Simulation summary

Q: What does ωB97M-V/C-PCM//B3LYP-D4 give for Si-N bond scission by aqueous H3PO4 in Si(NH2)3-NH2 (a model cluster for Si3N4) (6 further explicit waters, etchant at 1 mol/L, associative path) (remark: this method missed its lab check; the change with temperature is unreliable; ωB97M-V's Si-N barriers are far below those from measured etch rates)?
A: The log10 of the Eyring rate per bond in s⁻¹ (80 °C, 1 mol/L of etchant) is 7.7 and the log10 of the Eyring rate per bond in s⁻¹ (160 °C, 1 mol/L of etchant) is 7.1.

Q: What does ωB97M-V/C-PCM//B3LYP-D4 give for cleavage of the Si–C bond of Si(OH)F2–CH3, a molecular model of a low-κ organosilicate dielectric, by a pair of HF molecules in water (3 further explicit waters, etchant at 1 mol/L, its parts already together, associative path) (remark: this method missed its lab check; the change with temperature is unreliable; B3LYP-D4 and ωB97M-V disagree, so the saddle may be misplaced)?
A: The log10 of the Eyring rate per bond in s⁻¹ (80 °C, 1 mol/L of preassociated etchant) is -12.0.

Q: What does r2SCAN-D4/SMD//B3LYP-D4 give for HCl-induced Zr–N bond rupture in the oxidized zirconium nitride surface model Zr(OH)3-NH2 under aqueous conditions (3 further explicit waters, etchant at 1 mol/L, its parts already together, a path on which the metal first binds the new group) (remark: this method missed its lab check; the metal has fewer neighbors than in many solids, so may react far more easily than its film; the metal may hold too few waters; ωB97M-V's barriers on metals are below measured ones)?
A: The log10 of the Eyring rate per bond in s⁻¹ (25 °C, 1 mol/L of preassociated etchant) is 4.0.

Q: What does PBE0-D3(BJ)/SMD//B3LYP-D4 give for Si-N bond scission by aqueous HF in Si(OH)3-NHSiH3 (a model cluster for Si3N4) (no further explicit waters, etchant at 1 mol/L, associative path) (remark: this method missed its lab check; the change with temperature is unreliable; ωB97M-V's Si-N barriers are far below those from measured etch rates)?
A: The log10 of the Eyring rate per bond in s⁻¹ (80 °C, 1 mol/L of etchant) is 4.4.

Q: What does r2SCAN-D4/SMD//B3LYP-D4 give for the aqueous cleavage of the Si-O bond of Si(OH)2-O in the ring Si(OH)2O(SiH2O)4 (a cluster model of SiO2) by two HF (3 further explicit waters, etchant at 1 mol/L, its parts already together, associative path) (remark: this method missed its lab check; the change with temperature is unreliable)?
A: The log10 of the Eyring rate per bond in s⁻¹ (80 °C, 1 mol/L of preassociated etchant) is 4.6.

Task: estimate the PBE0-D3(BJ)/SMD//B3LYP-D4 result for the aqueous cleavage of the Si-O bond of Si(OH)2-O in the ring Si(OH)2O(SiH2O)3 (a cluster model of SiO2) by OH⁻ with N(CH3)4⁺ (3 further explicit waters, etchant at 1 mol/L, its parts already together, associative path) (remark: this method missed its lab check; the change with temperature is unreliable).
Answer: log10 of the Eyring rate per bond in s⁻¹ (80 °C, 1 mol/L of preassociated etchant) 4.2

Task: estimate the r2SCAN-D4/SMD//B3LYP-D4 result for the aqueous-phase reaction of F⁻ with SiH(SiH3)2-SiH3 (Si cluster model) that breaks the Si-Si bond (1 further explicit water, etchant at 1 mol/L, associative path) (remark: this method missed its lab check; the change with temperature is unreliable; with so few waters the barrier may be far off).
Answer: log10 of the Eyring rate per bond in s⁻¹ (80 °C, 1 mol/L of etchant) 0.1

Task: estimate the PBE0-D3(BJ)/SMD//B3LYP-D4 result for the aqueous cleavage of the Ge-Si bond of GeH2F-SiH3 (a cluster model of SiGe) by HF (3 further explicit waters, etchant at 1 mol/L, direct path with no adduct) (remark: this method missed its lab check; the change with temperature is unreliable; ωB97M-V's barriers for Ge and SiGe are far above those from measured etch rates).
Answer: log10 of the Eyring rate per bond in s⁻¹ (80 °C, 1 mol/L of etchant) -11.6

Q: What does LC-ωPBE-D3(BJ)/SMD//B3LYP-D4 give for HF-mediated Ge–Si bond scission in the SiGe model cluster Ge(SiH3)(OH)F-SiH3 in water (3 further explicit waters, etchant at 1 mol/L, associative path) (remark: this method missed its lab check; the change with temperature is unreliable; ωB97M-V's barriers for Ge and SiGe are far above those from measured etch rates)?
A: The log10 of the Eyring rate per bond in s⁻¹ (80 °C, 1 mol/L of etchant) is -14.0.

Task: estimate the PBE0-D3(BJ)/SMD//B3LYP-D4 result for the aqueous cleavage of the Si-Ge bond of SiH-Ge at a corner of a ten-atom cage cut from silicon and capped with H, as on a (111) face, with Si elsewhere (a cluster model of SiGe) by F⁻ (3 further explicit waters, etchant at 1 mol/L, associative path) (remark: this method missed its lab check; the change with temperature is unreliable; ωB97M-V's barriers for Ge and SiGe are far above those from measured etch rates).
Answer: log10 of the Eyring rate per bond in s⁻¹ (80 °C, 1 mol/L of etchant) -4.5

Task: estimate the r2SCAN-D4/SMD//B3LYP-D4 result for the aqueous cleavage of the Zn-O bond of Zn(OH)(H2O)2-OIn(OH)2(H2O) (a cluster model of an oxide of In, Ga, Zn or Sn, such as IGZO or ITO) by HF (3 further explicit waters, etchant at 1 mol/L, a path on which the metal first binds the new group) (remark: this method missed its lab check; the change with temperature is unreliable; the metal has fewer neighbors than in many solids, so may react far more easily than its film; the metal may hold too few waters; ωB97M-V's barriers on metals are below measured ones; forms with a further bridge, which can be much lower, were left out).
Answer: log10 of the Eyring rate per bond in s⁻¹ (80 °C, 1 mol/L of etchant) 7.4

Q: What does LC-ωPBE-D3(BJ)/SMD//B3LYP-D4 give for the aqueous cleavage of the Si-O bond of Si(OH)3-OGa(OH)2(H2O) (a cluster model of a silicate of Ga) by HF with H3O⁺ (3 further explicit waters, etchant at 1 mol/L, its parts already together, associative path) (remark: this method missed its lab check; the metal has fewer neighbors than in many solids, so may react far more easily than its film; the metal may hold too few waters; forms with a further bridge, which can be much lower, were left out)?
A: The log10 of the Eyring rate per bond in s⁻¹ (25 °C, 1 mol/L of preassociated etchant) is 3.7.

Task: estimate the ωB97M-V/C-PCM//B3LYP-D4 result for HCl-mediated Sc–N bond scission in the ScN model cluster Sc(OH)2(H2O)-NHSc(OH)2(H2O) in water (3 further explicit waters, etchant at 1 mol/L, its parts already together, a path on which the metal first binds the new group) (remark: this method missed its lab check; the metal has fewer neighbors than in many solids, so may react far more easily than its film; the metal may hold too few waters; ωB97M-V's barriers on metals are below measured ones; forms with a further bridge, which can be much lower, were left out).
Answer: log10 of the Eyring rate per bond in s⁻¹ (25 °C, 1 mol/L of preassociated etchant) -0.3

Task: estimate the LC-ωPBE-D3(BJ)/SMD//B3LYP-D4 result for H3PO4-mediated Si–O bond scission in the SiO2 model cluster SiF3-OSi(OH)3 in water (6 further explicit waters, etchant at 1 mol/L, associative path) (remark: this method missed its lab check; the change with temperature is unreliable; a lower path may exist).
Answer: log10 of the Eyring rate per bond in s⁻¹ (80 °C, 1 mol/L of etchant) 5.1 and log10 of the Eyring rate per bond in s⁻¹ (160 °C, 1 mol/L of etchant) 4.3

Task: estimate the r2SCAN-D4/SMD//B3LYP-D4 result for the aqueous cleavage of the Si-O bond of Si(CH3)(OH)2-OSiH3 (a cluster model of a low-k organosilicate) by acid hydrolysis with H3O⁺ (no further explicit waters, etchant at 1 mol/L, associative path) (remark: this method missed its lab check; the change with temperature is unreliable; with so few waters the barrier may be far off).
Answer: log10 of the Eyring rate per bond in s⁻¹ (80 °C, 1 mol/L of etchant) 1.0 and log10 of the Eyring rate per bond in s⁻¹ (160 °C, 1 mol/L of etchant) 3.1

Q: What does LC-ωPBE-D3(BJ)/SMD//B3LYP-D4 give for the aqueous cleavage of the Si-O bond of Si(OSiH3)F2-OSiH3 (a cluster model of SiO2) by water (2 further explicit waters, in pure water, associative path) (remark: this method missed its lab check; the change with temperature is unreliable)?
A: The log10 of the Eyring rate per bond in s⁻¹ (80 °C, in pure water) is 2.4 and the log10 of the Eyring rate per bond in s⁻¹ (160 °C, in pure water) is 2.5.